First-principles data

## Ir2NiW3 in P4/mmm
HSE03 results
density of states within about 0.2 eV of the Fermi level: 0.482 states/eV per atom
shear modulus (Hill average): 177.9 GPa
Young's modulus (Hill average): 453.5 GPa
elastic constant C11: 686.1 GPa
elastic constant C12: 110.2 GPa
elastic constant C13: 225.5 GPa

## CrF5 in C2/m
rev-vdW-DF2 results
largest spin moment on one atom: 0.956 μB